PBEsol ΔSCF on r2SCAN+rVV10 geometries predicts that a surface Ru atom (bonded to 9 Ru, and to S of the adsorbate; 0.2 Å above the adsorbate-free surface's top heavy atom) beside reacted SF6 (split into F3S (on Ru) and 3 × F (on Ru)) on adsorbate-free Ru(0001) (coverage 0.99 per nm²) (remark: its lab check passed, but had no case like this; other products may be lower) has a Ru 3d5/2 binding energy (referenced to the Fermi level, calibrated to one measured line) of 279.98 eV and a Ru 3d5/2 relative binding energy (substrate line set to zero) of -0.01 eV.